According to a learned potential, non-crystalline Si0.64Ta0.36O2.18 has a dens. of 3.914 g/cm³, a number density n of 63.52 atoms/nm³ and a mean coordination number (CN) of cations of 4.434.
At the r2SCAN+rVV10 level, Bi₂₅Pb₆.₈Te₈O₆₀.₂ glass (remark: a learned potential made the glass) shows a dens. of 7.824 g/cm³, an elastic modulus of 35.7 GPa, a cation coordination number (mean) of 4.80, an average nearest-neighbor bond length of 2.255 Å and a formation energy relative to the pure elements of -1.25 eV/atom.
According to DFT-r2SCAN, non-crystalline Ge15Sb25Se60 (remark: a learned potential made the glass) has a DC dielectric constant of 18.6.
According to DFT-r2SCAN, non-crystalline Zn0.67Ge0.28Al0.05O1.305 (remark: a learned potential made the glass) has a DC dielectric constant of 11.8.
According to r2SCAN with HSE06's shift, non-crystalline B0.42Si0.33Y0.25OxNy (N/(N+O) = 0.2) (remark: a learned potential made the glass) has a calculated optical gap E_opt from Tauc extrapolation of 4.70 eV and an optical constant n at 633 nm of 1.735.
According to DFT-r2SCAN, a-B12Co80Nb8 (remark: a learned potential made the glass) has a dens. of 8.611 g/cm³, a ⟨CN⟩ of 12.3, an average nearest-neighbor bond length of 2.487 Å and a formation energy relative to the pure elements of 0.0543 eV/atom.
According to r2SCAN with HSE06's shift, non-crystalline Ta0.5Bi0.45Ge0.05O2.025 (remark: a learned potential made the glass) has a calculated optical gap E_opt from Tauc extrapolation of 4.12 eV and an optical constant n at 633 nm of 2.235.
According to r2SCAN+rVV10, non-crystalline La0.54Zr0.46OxNy (N/(N+O) = 0.12) (remark: a learned potential made the glass) has a dens. of 5.916 g/cm³, an elastic modulus of 99.5 GPa, a cation coordination number (mean) of 6.41, an average nearest-neighbor bond length of 2.338 Å and a formation energy relative to the pure elements of -3.44 eV/atom.
According to r2SCAN with HSE06's shift, non-crystalline Ge15Sb50Se35 (remark: a learned potential made the glass; this method failed a lab check: Tauc gap, between like materials) has a calculated optical gap E_opt from Tauc extrapolation of 0.432 eV.
At the r2SCAN+rVV10 level, non-crystalline B0.5Si0.5OxNy (N/(N+O) = 0.15) (remark: a learned potential made the glass) shows a dens. of 2.167 g/cm³, an elastic modulus of 57.3 GPa, a cation coordination number (mean) of 3.46, an average nearest-neighbor bond length of 1.533 Å and a formation energy relative to the pure elements of -2.43 eV/atom.
According to r2SCAN+rVV10, non-crystalline Pb0.5Ba0.4Te0.1O1.1 (remark: a learned potential made the glass) has a dens. of 6.664 g/cm³, an elastic modulus of 29.3 GPa, a cation coordination number (mean) of 4.42, an average nearest-neighbor bond length of 2.473 Å and a formation energy relative to the pure elements of -1.86 eV/atom.
According to r2SCAN+rVV10, non-crystalline Ge36Se14Te50 (remark: a learned potential made the glass) has a dens. of 5.174 g/cm³, an elastic modulus of 20.3 GPa, a ⟨CN⟩ of 2.74, an average nearest-neighbor bond length of 2.606 Å and a formation energy relative to the pure elements of 0.00342 eV/atom.
According to r2SCAN with HSE06's shift, non-crystalline Zr0.75La0.25O1.875 (remark: a learned potential made the glass) has a calculated optical gap E_opt from Tauc extrapolation of 5.14 eV and an optical constant n at 633 nm of 2.143.
At the r2SCAN+rVV10 level, non-crystalline La0.88Ti0.12O1.56 (remark: a learned potential made the glass) shows a dens. of 6.058 g/cm³, an elastic modulus of 81.5 GPa, a cation coordination number (mean) of 6.35, an average nearest-neighbor bond length of 2.419 Å and a formation energy relative to the pure elements of -3.65 eV/atom.
At the r2SCAN with HSE06's shift level, amorphous Ta50Bi26Ti18Pb6 oxide (remark: a learned potential made the glass) shows a calculated optical gap E_opt from Tauc extrapolation of 4.10 eV and an optical constant n at 633 nm of 2.196.
According to DFT-HSE06, non-crystalline As24S41.3Se23.2Si11.5 (remark: a learned potential made the glass) has a calculated band gap excluding tail states of 2.71 eV.
According to r2SCAN+rVV10, non-crystalline Si0.64Al0.36OxNy (N/(N+O) = 0.35) (remark: a learned potential made the glass) has a dens. of 2.833 g/cm³, an elastic modulus of 148 GPa, a cation coordination number (mean) of 4.16, an average nearest-neighbor bond length of 1.741 Å and a formation energy relative to the pure elements of -2.29 eV/atom.
According to r2SCAN+rVV10, non-crystalline Zr0.5Ti0.3Pb0.2O1.8 (remark: a learned potential made the glass) has a dens. of 5.703 g/cm³, an elastic modulus of 98.0 GPa, a cation coordination number (mean) of 5.99, an average nearest-neighbor bond length of 2.156 Å and a formation energy relative to the pure elements of -3.20 eV/atom.
According to r2SCAN+rVV10, non-crystalline As40Se35Te25 (remark: a learned potential made the glass) has a dens. of 4.847 g/cm³, an elastic modulus of 16.4 GPa, a ⟨CN⟩ of 2.44, an average nearest-neighbor bond length of 2.528 Å and a formation energy relative to the pure elements of 0.0355 eV/atom.
At the r2SCAN with HSE06's shift level, non-crystalline Ge50S14Se36 (remark: a learned potential made the glass; this method failed a lab check: Tauc gap, between like materials) shows a calculated optical gap E_opt from Tauc extrapolation of 0.823 eV.
At the r2SCAN with HSE06's shift level, non-crystalline S5Sb50Se45 (remark: a learned potential made the glass) shows an optical constant n at 1550 nm of 3.839.
According to DFT-HSE06, amorphous Al50Mg36Si14 oxide (remark: a learned potential made the glass) has a calculated gap with tail states of 5.05 eV.
At the r2SCAN+rVV10 level, non-crystalline Ge15Se85 (remark: a learned potential made the glass) shows a dens. of 4.236 g/cm³, an elastic modulus of 14.0 GPa, a ⟨CN⟩ of 2.30, an average nearest-neighbor bond length of 2.373 Å and a formation energy relative to the pure elements of -0.0452 eV/atom.
At the r2SCAN+rVV10 level, non-crystalline Ge10S5Sb28Se57 (remark: a learned potential made the glass) shows a dens. of 4.800 g/cm³, an elastic modulus of 17.3 GPa, a ⟨CN⟩ of 2.53, an average nearest-neighbor bond length of 2.541 Å and a formation energy relative to the pure elements of -0.209 eV/atom.
At the r2SCAN with HSE06's shift level, non-crystalline Ge16S48Te36 (remark: a learned potential made the glass) shows an optical constant n at 1550 nm of 3.088.
According to r2SCAN+rVV10, amorphous Si63B25Zn12 oxide (remark: a learned potential made the glass) has a dens. of 2.400 g/cm³, an elastic modulus of 52.5 GPa, a cation coordination number (mean) of 3.70, an average nearest-neighbor bond length of 1.604 Å and a formation energy relative to the pure elements of -2.74 eV/atom.
According to DFT-r2SCAN, amorphous Sb36Se37S27 (remark: a learned potential made the glass) has a DC dielectric constant of 20.1.
At the a learned potential level, non-crystalline Ge0.25S0.75 shows a dens. of 2.263 g/cm³, a number density n of 32.29 atoms/nm³ and a ⟨r⟩ of 2.505.
According to r2SCAN+rVV10, non-crystalline Zn0.58In0.23W0.19O1.495 (remark: a learned potential made the glass) has a dens. of 6.313 g/cm³, an elastic modulus of 83.2 GPa, a cation coordination number (mean) of 4.79, an average nearest-neighbor bond length of 2.010 Å and a formation energy relative to the pure elements of -1.82 eV/atom.
At the r2SCAN with HSE06's shift level, non-crystalline Zn0.58Ge0.23W0.19O1.61 (remark: a learned potential made the glass) shows a calculated optical gap E_opt from Tauc extrapolation of 4.08 eV and an optical constant n at 633 nm of 1.934.
According to DFT-r2SCAN, amorphous Zn75Ga20W5 oxide (remark: a learned potential made the glass) has a DC dielectric constant of 12.9.
At the r2SCAN+rVV10 level, amorphous Si45Y35B20 oxynitride with 50% N (remark: a learned potential made the glass) shows a dens. of 3.763 g/cm³, an elastic modulus of 127 GPa, a cation coordination number (mean) of 4.62, an average nearest-neighbor bond length of 1.986 Å and a formation energy relative to the pure elements of -2.25 eV/atom.